Calculated properties

Calculations on a Zn atom (neighbours O at 1.92, 1.98, 1.99 and 2.03 Å; H at 1.71 Å; nearest metal Zn at 2.92 Å; 1.71 Å from the defect) at interstitial H (charge 0; as H on metal; nearest metals Zn at 1.7 Å, In at 2.2 Å, Ga at 2.7 Å, Ga at 3.1 Å and Ga at 3.2 Å) in amorphous InGaZnO4 with LAK on r²SCAN geometries (remark: a learned potential made the glass; the structure isn't a minimum in HSE06; the isotropic part lacks core polarization; this form is never the stable one in HSE06) yield a ⁶⁷Zn isotropic hyperfine parameter A_iso of -68.3 MHz, a smallest-magnitude principal value of the ⁶⁷Zn hyperfine tensor of -43.2 MHz, a ⁶⁷Zn hyperfine principal value (intermediate in magnitude) of -73.5 MHz and a ⁶⁷Zn hyperfine coupling A_zz (largest-magnitude principal value) of -88.1 MHz.

With HSE06 on r²SCAN geometries, we obtain for a Zn atom (neighbours O at 1.78, 1.81 and 2.46 Å; nearest metal Zn at 2.83 Å; 2.32 Å from the defect) at an O vacancy (charge +1; the missing O was bonded to 1 Ga and 2 Zn; nearest metals Ga at 1.7 Å, Zn at 1.9 Å, Zn at 2.3 Å, Zn at 3.3 Å and Zn at 3.6 Å) in amorphous Ga-Zn oxide (Ga:Zn = 1:5) (remark: not checked against measurements; a learned potential made the glass; the structure isn't a minimum in HSE06; the isotropic part lacks core polarization; this form is never the stable one in HSE06) a ⁶⁷Zn isotropic hyperfine parameter A_iso of -15.9 MHz, a smallest-magnitude principal value of the ⁶⁷Zn hyperfine tensor of -14.0 MHz, a ⁶⁷Zn hyperfine principal value (intermediate in magnitude) of -15.2 MHz and a ⁶⁷Zn hyperfine coupling A_zz (largest-magnitude principal value) of -18.6 MHz.

With DFT (r2SCAN), we obtain for a Zn atom (neighbours O at 1.96, 1.99, 2.01 and 2.04 Å; nearest metal Zn at 2.69 Å; 4.57 Å from the defect) at an O vacancy (charge +1; the missing O was bonded to 1 Ga and 2 Zn; nearest metals Zn at 1.4 Å, Ga at 1.8 Å, Zn at 3.0 Å, Zn at 3.3 Å and Ga at 3.4 Å) in amorphous Ga-Zn oxide (Ga:Zn = 1:2) (remark: not checked against measurements; a learned potential made the glass; the isotropic part lacks core polarization; this form is never the stable one in HSE06) a ⁶⁷Zn isotropic hyperfine parameter A_iso of 22.3 MHz, a smallest-magnitude principal value of the ⁶⁷Zn hyperfine tensor of 21.6 MHz, a ⁶⁷Zn hyperfine principal value (intermediate in magnitude) of 21.8 MHz and a ⁶⁷Zn hyperfine coupling A_zz (largest-magnitude principal value) of 23.5 MHz.

With HSE06 on r²SCAN geometries, we obtain for a Zn atom (neighbours O at 1.95, 1.97, 1.98, 2.16 and 2.34 Å; nearest metal Ga at 2.88 Å; 4.8 Å from the defect) at an O vacancy (charge +1; the missing O was bonded to 1 In, 1 Ga and 1 Zn; nearest metals Ga at 2.1 Å, In at 2.1 Å, Zn at 2.5 Å, Zn at 3.2 Å and Ga at 3.4 Å) in a-InGaZnO (In:Ga:Zn = 1:3:6) (remark: not checked against measurements; a learned potential made the glass; the isotropic part lacks core polarization; this form is never the stable one in HSE06) a ⁶⁷Zn isotropic hyperfine parameter A_iso of 16.3 MHz, a smallest-magnitude principal value of the ⁶⁷Zn hyperfine tensor of 15.9 MHz, a ⁶⁷Zn hyperfine principal value (intermediate in magnitude) of 16.0 MHz and a ⁶⁷Zn hyperfine coupling A_zz (largest-magnitude principal value) of 17.1 MHz.

Calculations on a Zn atom (neighbours O at 2.00, 2.00, 2.03 and 2.05 Å; H at 1.76 Å; nearest metal Zn at 2.99 Å; 1.76 Å from the defect) at interstitial H (charge 0; as H on metal; nearest metals Zn at 1.8 Å, Zn at 1.9 Å, Zn at 2.9 Å, Zn at 2.9 Å and Ga at 3.2 Å) in a-InGaZnO (In:Ga:Zn = 1:1:4) with HSE06 on r²SCAN geometries (remark: a learned potential made the glass; the isotropic part lacks core polarization; this form is never the stable one in HSE06) yield a ⁶⁷Zn isotropic hyperfine parameter A_iso of -52.1 MHz, a smallest-magnitude principal value of the ⁶⁷Zn hyperfine tensor of -38.7 MHz, a ⁶⁷Zn hyperfine principal value (intermediate in magnitude) of -52.8 MHz and a ⁶⁷Zn hyperfine coupling A_zz (largest-magnitude principal value) of -64.9 MHz.

With HSE06 on r²SCAN geometries, we obtain for a Zn atom (neighbours O at 1.82, 1.91 and 2.13 Å; nearest metal Ga at 2.73 Å; 1.85 Å from the defect) at an O vacancy (charge +1; the missing O was bonded to 1 In and 3 Zn; nearest metals Zn at 1.9 Å, In at 1.9 Å, Zn at 2.3 Å, Zn at 2.5 Å and Zn at 3.5 Å) in a-InGaZnO (In:Ga:Zn = 1:1:2) (remark: not checked against measurements; a learned potential made the glass; the isotropic part lacks core polarization; this form is never the stable one in HSE06) a ⁶⁷Zn isotropic hyperfine parameter A_iso of 71.1 MHz, a smallest-magnitude principal value of the ⁶⁷Zn hyperfine tensor of 59.0 MHz, a ⁶⁷Zn hyperfine principal value (intermediate in magnitude) of 66.3 MHz and a ⁶⁷Zn hyperfine coupling A_zz (largest-magnitude principal value) of 87.9 MHz.

With HSE06 on r²SCAN geometries, we obtain for a Zn atom (neighbours O at 1.90, 1.93 and 1.99 Å; H at 1.72 Å; nearest metal Zn at 3.17 Å; 1.72 Å from the defect) at interstitial H (charge 0; as H on metal; nearest metals Zn at 1.7 Å, Zn at 1.8 Å, Ga at 2.9 Å, In at 3.0 Å and Zn at 3.1 Å) in a-InGaZnO (In:Ga:Zn = 5:1:6) (remark: a learned potential made the glass; the structure isn't a minimum in HSE06; the isotropic part lacks core polarization; this form is never the stable one in HSE06) a ⁶⁷Zn isotropic hyperfine parameter A_iso of -52.4 MHz, a smallest-magnitude principal value of the ⁶⁷Zn hyperfine tensor of -33.4 MHz, a ⁶⁷Zn hyperfine principal value (intermediate in magnitude) of -54.9 MHz and a ⁶⁷Zn hyperfine coupling A_zz (largest-magnitude principal value) of -68.8 MHz.